Compound & Space group & System & Functional & Result \\
\hline
ZrMoCN & R3m & - & PBE & density of states N(E) averaged over approximately E_F ± 0.2 eV 0.385 states/eV per atom; ⟨v_F⟩ 4.813 10⁵ m/s \\
HfVS4 & - & sheet & PBE & density of states N(E) averaged over approximately E_F ± 0.2 eV 0.463 states/eV per atom; near-E_F spin polarization 94.17 %; largest single-site spin moment (m_max) 1.059 Bohr magnetons \\